First-principles data

La6Co2N (#12), (110) surface, slab thickness = 14.9 Å by r2SCAN meta-GGA => work function φ 2.53 eV
ZrCuGa (#187), (11-20) surface, slab thickness = 10.4 Å by GGA-PBEsol => surface energy 2.10 J m⁻²
Pb6STe5 (#164), (10-10) surface, slab thickness = 11.7 Å by HSE06 hybrid DFT => computed minimum direct energy gap 0.882 eV
ScIrCoSn (F-43m) by SevenNet-l3i5 (machine-learned potential) => elastic constant C11 166.3 GPa, elastic constant C12 169.8 GPa, elastic constant C44 58.89 GPa
InAl2As3 (#9), (010) surface, slab thickness = 6.2 Å by HSE03 => computed minimum direct energy gap 1.049 eV
Fe3Si (#194), substitutional In impurity at the Si site (In_Si), 25% In doping by MVS => N(E) within ~0.4 eV of EF 0.601 states/eV per atom, near-EF spin polarization -40.52 %, net μ_spin per cell 30.27 Bohr magnetons, maximum spin magnetic moment on a single atom 2.635 Bohr magnetons
Ir5Sn7 (#107), substitutional Sb impurity at the Sn site (Sb_Sn) (site 2 of 3), 1 in every 21 substituted by PET-MAD-S 1.6 (machine-learned potential) => substitution energy E_sub 0.11 eV
ScCuSe2 (#12), (110) surface, slab thickness = 11.1 Å by GGA-PBEsol => ionization potential 5.14 eV
Hf2IrCo2 (#127), (100) surface, slab thickness = 9.9 Å by HSE06 hybrid DFT => computed bandgap energy 0.00 eV
SrCaTa2N2O4 (#6) by HSE06 hybrid DFT (remark: doubtful: it includes the strain energy of another functional's geometry) => excess enthalpy over a mechanical mixture of Pmc21 SrTaNO2 and Pmc21 CaTaNO2 6.618 meV atom⁻¹
FeAu4 (#139), (001) surface, slab thickness = 9.9 Å by GGA-PBEsol => surface energy 1.10 J m⁻²
ScSeCl (#59), ultrathin sheet, 3 monolayers by r2SCAN+D3(BJ) => computed minimum direct energy gap 1.777 eV
Ta2WMo (Fm-3m), Mn substituting for Mo, 1 in 8 by r2SCAN meta-GGA => cell parameter a 6.424 Å, average bond length at the dopant site (8 nearest neighbors) 2.748 Å, ΔV_atom/V_atom -0.836 %
CoGaGe, (110)-cut slab, thickness t ≈ 10 Å (ordered-cell indices), Mn substitution at the outermost Co sites by AM05 => net magnetic moment μ 0.38 μB per atom
Ge3SnSi4 (Cm) by OFR2 (remark: doubtful: it includes the strain energy of another functional's geometry) => excess enthalpy over a mechanical mixture of I-42m Ge3Si5 and I-42m Ge3Sn5 26.55 meV atom⁻¹
MgPb2Sn2Se5 (#44), (010) surface, slab thickness = 12.0 Å by TASK => E_vac − E_CBM 2.68 eV
Ca6PdAu5 (#12) by GGA-PBEsol => N(E) within ~0.4 eV of EF 0.556 states/eV per atom
La3Pd2NiSn3 (#189), (10-10) surface, slab thickness = 19.7 Å by r2SCAN meta-GGA => work function φ 2.66 eV
Au8CuIn2 (Immm), (001) surface, 17.7 Å film by GGA-PBEsol => surface energy 0.99 J m⁻²
Cu2HfSeS2 (P21/m) by HSE06 hybrid DFT => computed bandgap energy 1.45 eV
AgC2N2H4S (#2), substitutional Zn impurity at the Ag site (Zn_Ag), 1 in every 6 substituted by GGA-PBEsol => substitution energy E_sub 0.66 eV
Mg4Pd5Au (P4/mmm), (110) surface, 6.8 Å film by r2SCAN meta-GGA => work function φ 4.32 eV
BaCa2Br6 (#162), (11-20) surface, slab thickness = 11.0 Å by WC => ionization potential 6.88 eV
Co7Pd2Ni5 (#156) by PET-OMat-S (machine-learned potential) => elastic constant C44 58.40 GPa, Voigt-Reuss-Hill Poisson ratio ν_VRH 0.317